Computed values

Within rev-vdW-DF2, Al–CH$_{3}$CH(CH$_{2}$)CH$_{3}$ bond scission in Al(CH$_{3}$CH(CH$_{2}$)CH$_{3}$)2Cl* yielding Al(CH$_{3}$CH(CH$_{2}$)CH$_{3}$)Cl* and CH$_{3}$CH(CH$_{2}$)CH$_{3}$* on the Al/Ru-terminated RuAl(110) slab is found to have an Al-C separation at the saddle point for the dissociating bond of 2.38 angstrom, a ν$_{imag}$ of the transition state (magnitude, slab frozen) of 84 cm^-1, a transition-state net Bader charge of the adsorbate of 0.14 e and a zero-point vibrational energy correction to the forward reaction barrier of -0.02 eV.
HfO$_{2}$:Mg (6.25 cat%) in the monoclinic P21/c phase with compensating V_O on 3.12% of sites (polar-phase (111) in-plane lattice, ε$_{∥}$ = 0%, this phase in its lowest-energy epitaxial orientation, single quasirandom Hf$_{30}$Mg$_{2}$O$_{62}$ supercell) was studied in DFT-PBEsol (remark: not checked against measurements; the monoclinic phase is strongly distorted), where its energy relative to the polar o-phase (Pca2_1) film equals 26.4 meV per formula unit.
Within rev-vdW-DF2//r2SCAN+rVV10, the reaction O-InMe2* + MeOH → O-InMe(OMe)* + CH4 (co-reactant's ligand exchange; following O-H* + InMe3 → O-InMe2* + CH4; the grafted In is bonded to one O and one OH of the surface) on α-cristobalite SiO2(101) with 4.9 single silanols per nm² (1.63 nm² cell) (remark: not checked against measurements) is found to have an adsorption energy E$_{ads}$ of the reactant (negative = exothermic) of -0.83 eV, an energy of the separated products relative to the separated reactants of -0.92 eV, a ΔE (separated reactants → adsorbed products, before desorption) of -1.03 eV and a volatile by-product desorption energy of 0.11 eV.
Within r2SCAN+rVV10, the ligand transfer F* + AlCl(CH3)2 → CH3* + AlFCl(CH3), which hands CH3 to a top Ti atom (originally bonded to 4 O and 2 F) on (101) facet of anatase TiO$_{2}$, fluorinated with 10.3 F per nm² (cell area 1.16 nm²) is found to have a q$_{TS}$(Ti) of the reacting atom (Bader) of 2.25 e, a q$_{TS}$(F) of the reacting atom (Bader) of -0.86 e, a q$_{TS}$(Al) of the reacting atom (Bader) of 2.43 e and a q$_{TS}$(C) of the reacting atom (Bader) of -0.32 e.